[HSE06 on r²SCAN geometries] low-density amorphous InGaZnO4 (5.24 g/cm³), O atom (bonded to 1 In and 2 Ga at 1.89 to 2.10 Å), pristine structure from quench run 7 (remark: such values missed their lab check; a learned potential made the glass): quadrupole coupling C_Q of ¹⁷O = 5.89 MHz